Calculated properties

Calculations on MgMnTe<sub>4</sub> (P2<sub>1</sub>/c) with r2SCAN+rVV10 yield an elastic constant (C44) of 28.4 GPa, an elastic constant (C55) of 27.8 GPa, an elastic constant (C66) of 27.7 GPa, an elastic constant (C15) of -0.8 GPa, an elastic constant (C25) of 0.8 GPa and an elastic constant (C35) of 0.2 GPa.